gaseous InEt3, name: triethylindium
functional: binary-encounter-Bethe (BEB) theory on Hartree-Fock orbitals with an ωB97M-V threshold
remark: not checked against measurements
peak electron-impact total ionization cross section (TICS): 21.6 Å²
electron energy at the ionization cross section maximum: 73 eV

H on O's site in a stack of monoclinic HfO2(010) between Mo(110) electrodes, 1.8 Å from the electrode's outer plane at interface 1, at a site bonded to 2 Hf + 2 Mo, 9.4×10¹³ per cm²
functional: DFT (r2SCAN)
remark: one site in one model; the defect moves or rebonds away from this site; only its sign was checked against measurements
ΔΦ_B,n (> 0 when the effective work function increases): 0.01 eV

N-decorated O vacancy near the interface of amorphous HfO2 on amorphous InGa3Zn2O8, z = 2.5 Å into amorphous InGa3Zn2O8, with z = 0 at interface 1
functional: hybrid DFT (HSE06)
remark: one site in one model; includes a wider rearrangement of the stack; a lower structure may be missing; its depth differs with its charge; not checked against measurements
energy released on binding a free N atom, with the Fermi level at the valence-band maximum of amorphous InGa3Zn2O8: 7.37 eV
binding energy E_b referenced to an isolated N atom, positive for a bound state, for the Fermi level at the middle of the amorphous InGa3Zn2O8 band gap: 4.51 eV

Hf(NH) adsorbed on the Hf/N termination of HfN(100)
functional: rev-vdW-DF2
remark: the program warned about an electronic state
minimum bond length from adsorbed-species hafnium to surface nitrogen: 2.10 Å
shortest adsorbate-surface Hf-Hf bond length: 3.06 Å
minimum bond length from adsorbed-species nitrogen to surface hafnium: 2.13 Å
Hf–N bond distance in the adsorbate: 1.96 Å
N–H bond distance in the adsorbate: 1.02 Å

a-InGaZnO4, O atom (bonded to 2 In and 1 Zn; 3.47 Å from the defect) at interstitial H (charge -1; as H on metal; nearest metals Zn at 1.6 Å, Zn at 1.7 Å, Zn at 3.0 Å, Ga at 3.1 Å and Zn at 3.2 Å)
functional: DFT (r2SCAN)
remark: not checked against measurements; a learned potential made the glass; usually not the lowest form at this charge; without the cell's charged background, about 0.2 eV higher per unit of positive charge; with the core hole its sign may differ
O 1s binding energy shift without final-state effects, relative to the O average in the defect-free film: -0.58 eV
initial-state chemical shift of the O 1s XPS binding energy from the same atom's defect-free value: -0.08 eV

silicon carbide (SiC) [F-43m, no. 216], Si-site Bi at the (111) ISF, q = +1, with respect to the same defect in the bulk on the polar fault's low-energy side
functional: HSE06 on r2SCAN geometries (VASP)
remark: not checked against measurements; uncertain by about 0.01 eV from the potential step across the fault
relative energy of the site with local hexagonal stacking 0.3 Å from the fault midplane on the cation-face side: 0.122 eV
site energy at 2.2 Å from the fault center toward the anion face (hexagonal stacking): 0.196 eV
site energy ΔE in a cubic stacking environment, 2.8 Å from the centre of the planar defect towards the cation-terminated face: 0.060 eV

solid W(C11H19N2)2(NtBu)2 (C11H19N2 has SMILES CC(C)(C)c1cc(C(C)(C)C)[n-]n1), molecular solid, P21/c, 4 f.u. per primitive cell
functional: r2SCAN-D4//rev-vdW-DF2
remark: the same calculation in rev-vdW-DF2 missed its lab check on differences between like compounds
static-lattice sublimation energy: 129.9 kJ/mol
enthalpy of sublimation at 298 K, estimated as the static sublimation energy minus 2RT: 124.9 kJ/mol
D4 dispersion contribution to the static sublimation energy: 102.2 kJ/mol

TiN [Fm-3m], in tension along [210], other stresses relaxed
functional: RPBE
remark: not checked against measurements; in r2SCAN an instability sets in before the peak
critical engineering strain ε_c at peak tensile stress: 15 %

α-cristobalite SiO2(101) surface with 4.9 single silanol groups per nm², C atom (in C2H7AlN; bonded to 2 H, C and Al) of the adsorbed product of the step O-AlEt2* + NH3 → O-AlEt(NH2)* + C2H6 (earlier: AlEt3 monomer binds at O-H and loses Et as C2H6), coverage = 0.61/nm2
functional: r2SCAN ΔSCF on r2SCAN+rVV10 geometries
remark: not checked against measurements; the product may have lower forms
C 1s chemical shift referenced to C attached to 2 H, C and Al in triethylaluminum (TEA) vapor: -0.38 eV
initial-state part of the C 1s shift (relative to C bonded to 2 H, C and Al in gaseous AlEt3): 0.05 eV
final-state (screening) part of the C 1s shift (relative to C bonded to 2 H, C and Al in gaseous AlEt3): -0.43 eV

ZrSiO4 [I41/amd], vacancy of Si next to interstitial H, in its lowest form at each charge
functional: hybrid DFT (HSE06)
remark: not checked against measurements
V_rel (q = -3, E_F = VBM): 10.1 Å³
relaxation volume at charge -3, Fermi level at the bottom of the conduction band: -3.2 Å³
dΔE_f/dε for (001) in-plane biaxial strain (positive in tension), q = -3, ε_F = 0 at the VBM: -120 meV/%
rate of change of the formation energy with uniaxial-stress tensile strain along [100], q = -3, Fermi energy at the valence band edge, lowest value over orientations: -69 meV/%
maximum strain derivative of the defect formation energy over orientations, uniaxial tension along [100], charge state -3, Fermi level at the VBM: -46 meV/%

gaseous Ti(OMe)3, name: trimethoxotitanium
functional: ωB97M-V//ωB97X-D3(BJ)
remark: not checked against measurements
vertical ionization potential: 7.06 eV
IE_ad: 6.77 eV

beta-Si3N4 [P63/m], Sb on N's site, charge -3, spin 1/2, on the N site with 3 Si at a mean 1.74 Å, about C1 symmetry, nucleus: Si with 3 N at 1.82 to 1.84 Å and 1 Si at 2.40 Å, 3.04 Å from the atom with the most spin
functional: hybrid DFT (HSE06)
remark: this charge is never the stable one
spin-up minus spin-down electron count in the atom's Voronoi cell: 0.101 electrons
integrated s spin density inside the atomic PAW sphere: 0.004 electrons
p-orbital spin population in the atom's PAW sphere: 0.019 electrons
atomic d spin population ρ_d (PAW sphere): 0.014 electrons

single gas-phase pair of neutral In and Te atoms, lowest state found, classical two-body scattering using the repulsive portion of V(R), COM collision energy
functional: scalar-relativistic ωB97M-V
remark: not checked against measurements
diffusion cross-section Q⁽¹⁾ at E = 100 eV: 5.54 Å²
diffusion cross-section Q⁽¹⁾ at E = 300 eV: 3.63 Å²
diffusion cross-section Q⁽¹⁾ at E = 1000 eV: 2.07 Å²
diffusion cross-section Q⁽¹⁾ at E = 3000 eV: 1.12 Å²

amorphous Al2O3 with 7.2 OH per nm², reaction MoCl5 → MoCl4* + Cl* at a full inhibitor layer of ethanol (bound by EtOH + OH* → C2H5O* + H2O; 5.4 per nm²), 1.11 nm² cell
functional: rev-vdW-DF2//r2SCAN+rVV10
remark: not checked against measurements; one patch of a glass that a learned potential made; the slab has a lower form
final-state energy with products adsorbed, relative to reactants at infinite separation: 0.45 eV

first intermediate (IM1) of the aqueous Si(OSiH3)2Cl-OSiH3 + HF reaction (Si–O cleavage, SiO2 cluster model), 3 further explicit waters, etchant at 1 mol/L, associative path; at this point: adduct
functional: B3LYP-D4/C-PCM
Si–O_LG distance (LG: leaving group): 1.639 Å
new Si–F bond length: 1.742 Å
angle between the newly formed bond and the leaving-group bond: 92 °

gaseous Te(SiMe3), name: (trimethylsilyl)tellurium
functional: ωB97X-D3(BJ)
tellurium–silicon distance: 2.483 Å